With r2SCAN meta-GGA, we obtain for MoBa2O3F4 (Cc, no. 9) a Ba RMS displacement per axis at 298 K of 0.098 Å, a Mo RMS displacement per axis at 298 K of 0.080 Å, an O RMS displacement per axis at 298 K of 0.113 Å and a F RMS displacement per axis at 298 K of 0.124 Å. With HSE06 hybrid DFT, we obtain for double perovskite TbKCs2Cl6 an electronic part of the relative permittivity (εel) of 2.49, a refractive index of 1.58, a birefringence of 0.000, a sub-bandgap reflectance of 0.050 and an electronic polarisability of 27.1 Å³ per formula unit.